DFT results

r2SCAN+rVV10 predicts that YLa<sub>4</sub>ON<sub>4</sub> (10-17) [R-3m] has a work function φ of 2.02 eV. r2SCAN meta-GGA predicts that ZnPt<sub>2</sub>Fe (112) [I4/mmm] has a work function φ of 4.95 eV. r2SCAN meta-GGA gives Ni<sub>3</sub>Mn<sub>2</sub>Si (10-12) [P6<sub>3</sub>/mmc] a work function φ of 4.22 eV. r2SCAN meta-GGA gives the (201) surface of BaHf2S4 [P21/m] a work function φ of 2.66 eV. r2SCAN+rVV10 gives dizirconium silicide (103) [I4/mcm] a work function φ of 3.68 eV. r2SCAN+rVV10 predicts that Sn<sub>4</sub>Pb<sub>2</sub>Cu<sub>5</sub> (0001) [P-3m1] has a work function φ of 4.07 eV. r2SCAN meta-GGA predicts that MnP-type rhodium germanide (101) has a work function φ of 4.86 eV. r2SCAN meta-GGA predicts that Hf<sub>2</sub>CN (001) [I4<sub>1</sub>/amd] has a work function φ of 2.74 eV. r2SCAN meta-GGA gives NdIr<sub>2</sub>Si<sub>2</sub>(100) [P4/nmm, No. 129] a work function φ of 4.16 eV. r2SCAN meta-GGA gives Pd<sub>6</sub>FeLa<sub>2</sub> (331) [Fm-3m] a work function φ of 3.75 eV. r2SCAN meta-GGA predicts that Ga<sub>10</sub>NiTi<sub>4</sub>Ge (111) [I4/mmm] (no spin) has a work function φ of 4.41 eV. r2SCAN meta-GGA gives Al<sub>4</sub>TiCa (001) [P4/nmm] a work function φ of 3.24 eV. DFT (PBEsol) predicts that α-zirconium monosilicide (001) [Pnma] has a work function φ of 3.61 eV. r2SCAN meta-GGA gives the (113) surface of Zr2GaSi3 [Pmma] a work function φ of 3.96 eV. r2SCAN meta-GGA gives Zr<sub>16</sub>Ca<sub>3</sub>SrC<sub>12</sub>N<sub>8</sub> (0001) [R-3m] a work function φ of 2.70 eV. r2SCAN meta-GGA predicts that Ru<sub>5</sub>Ti<sub>3</sub>B<sub>2</sub> (311) [P4/mbm] has a work function φ of 4.44 eV. r2SCAN meta-GGA gives the (130) surface of TiGeSi [Cmcm] a work function φ of 4.26 eV. r2SCAN meta-GGA gives Co<sub>2</sub>YB<sub>2</sub> (105) [I4/mmm] (no spin) a work function φ of 3.30 eV. r2SCAN meta-GGA gives the (112) surface of NdMgSi2 [I41/amd] a work function φ of 3.75 eV. r2SCAN meta-GGA predicts that A15 OsMo<sub>3</sub> (110) [Pm-3n] has a work function φ of 4.36 eV. r2SCAN+U gives the (10-1) surface of Y5V2O12 [P-1] a work function φ of 4.11 eV. r2SCAN+rVV10 gives RhPtSbTe<sub>3</sub> (10-2) [P2<sub>1</sub>] a work function φ of 4.80 eV. r2SCAN meta-GGA predicts that PtNiW (001) [P2<sub>1</sub>/m] (no spin) has a work function φ of 5.26 eV. r2SCAN meta-GGA gives Pt<sub>5</sub>Cs<sub>6</sub> (11-20) [R-3] a work function φ of 1.11 eV. r2SCAN meta-GGA predicts that the (10-12) surface of LuHgHf2N2 [P63/mmc] has a work function φ of 3.47 eV. r2SCAN meta-GGA predicts that ZrHf<sub>5</sub>N<sub>5</sub> (010) [C2/m] has a work function φ of 2.73 eV. r2SCAN meta-GGA predicts that AuCuTi<sub>2</sub>Si<sub>2</sub> (110) [P-4m2] has a work function φ of 4.58 eV. r2SCAN meta-GGA predicts that Al<sub>2</sub>Hf<sub>5</sub>C<sub>3</sub> (01-12) [R-3m] has a work function φ of 3.79 eV. DFT (PBEsol) predicts that Hg<sub>3</sub>Zr<sub>2</sub> (001) [I4/mmm] has a work function φ of 4.21 eV. r2SCAN meta-GGA gives tricobalt boride (101) [Pnma] a work function φ of 4.48 eV. r2SCAN meta-GGA gives Al<sub>2</sub>InZr (211) [I4/mmm] a work function φ of 4.01 eV. r2SCAN meta-GGA gives NiLaSi<sub>2</sub> (101) [Cmcm] (no spin) a work function φ of 3.66 eV.